{"compound": "initially bare cubic TaN(100), then modified (N replaced by O: 5.2 per nm²)", "system": "recoil ejection of O from the surface, kick along the outward normal to the O atom, which has 2 O-Ta bonds to the surface and is outermost, 0.77 nm² cell at 0 K", "method": "r2SCAN", "mean length of its O-Ta bonds to the surface (before the kick) [Å]": 1.97, "Bader charge of the kicked O (before the kick) [e]": -1.12, "mean Bader charge of the Ta bonded to it (before the kick) [e]": 2.17}